DFT results

* Pt4Ni4Ga (I4/mmm, tetragonal): DFT-r2SCAN electronic DOS in a window of about ±0.2 eV centered on the Fermi energy 0.717 states/eV per atom, spin polarization around the Fermi energy -54.15 %, G_VRH 91.35 GPa, Young's modulus (Voigt–Reuss–Hill average) 241.6 GPa, c11 366.0 GPa, c12 133.8 GPa